{"compound": "Mg3Au2Ag2", "space_group": "#12", "system": "Ca on the Mg site (Ca_Mg) (next to 2 Ag, 6 Au and 6 Mg), sublattice concentration 1/12", "method": "PET-OMat-S (machine-learned potential)", "substitution energy [eV]": 0.04}
{"compound": "Sr5Bi3", "space_group": "#193", "system": "Ba on the Sr site (Ba_Sr) (3-fold site), sublattice concentration 1/20", "method": "r2SCAN", "substitution energy [eV]": 0.00}
{"compound": "Sc4AsSb3", "space_group": "#65", "system": "Ge on the As site (Ge_As), sublattice concentration 1/4", "method": "LDA", "remark": "doubtful: it includes the strain energy of another functional's geometry", "substitution energy [eV]": 1.54}
{"compound": "PtPdSi", "space_group": "Pm", "system": "Co substituting for Pt (site 1 of 3), 1 in 12", "method": "r2SCAN", "substitution energy [eV]": 0.97}
{"compound": "L12 MnNi3", "system": "Si on the Ni site (Si_Ni), sublattice concentration 1/24", "method": "r2SCAN", "remark": "doubtful", "substitution energy [eV]": -1.06}
{"compound": "MgY2N", "space_group": "P63/mmc", "system": "Co substituting for Mg, 1 in 8", "method": "PBEsol", "substitution energy [eV]": 1.75}
{"compound": "CaCu2Sb2O4Se2", "space_group": "#12", "system": "Bi on the Sb site (Bi_Sb), sublattice concentration 1/8", "method": "rVV10", "substitution energy [eV]": 0.25}
{"compound": "B3 BeTe", "system": "Sn on the Te site (Sn_Te), sublattice concentration 1/27", "method": "LDA", "remark": "doubtful: it includes the strain energy of another functional's geometry", "substitution energy [eV]": 3.24}